First-principles data

orthorhombic ordered Ga0.25Al0.75Sb0.5As0.5 (No. 38) | r2SCAN+D3(BJ) | shear modulus (Hill average): 38.56 GPa | Young's modulus (Hill average): 96.80 GPa | Poisson's ratio (Hill average): 0.255 | Vickers hardness (empirical estimate): 5.822 GPa | longitudinal speed of sound in a polycrystal: 5.162 km/s
tetragonal NaBiTi2O6 (bismuth sodium titanate) (No. 123) | MACE-MPA-0 (machine-learned potential) | shear modulus (Hill average): 84.38 GPa | Young's modulus (Hill average): 217.4 GPa | elastic constant C11: 286.9 GPa | elastic constant C12: 95.43 GPa | elastic constant C13: 117.0 GPa | elastic constant C33: 313.9 GPa
rhombohedral Ga2ZnNa6 (No. 166) | PET-MAD-S 1.6 (machine-learned potential) | shear modulus (Hill average): 8.69 GPa | Young's modulus (Hill average): 22.87 GPa | Poisson's ratio (Hill average): 0.316 | longitudinal speed of sound in a polycrystal: 3.658 km/s | transverse speed of sound in a polycrystal: 1.896 km/s | elastic Debye temperature: 212.8 K
monoclinic In6P5Sb (No. 8) | PET-OMAD-S (machine-learned potential) | shear modulus (Hill average): 27.44 GPa | Young's modulus (Hill average): 71.32 GPa